When a complex of Si at the Hf position and Y at the Hf position in monoclinic hafnium oxide (No. 14) (q = 0, S = 1/2, approximately C1 symmetry) is calculated with r²SCAN on HSE06 geometries (remark: a lower, rearranged state exists), the net unpaired spin on all hafnium atoms combined is -0.02 electrons, the net unpaired spin on all oxygen atoms combined is 1.02 electrons, the net unpaired spin on all silicon atoms combined is -0.01 electrons and the net unpaired spin on all yttrium atoms combined is 0.00 electrons.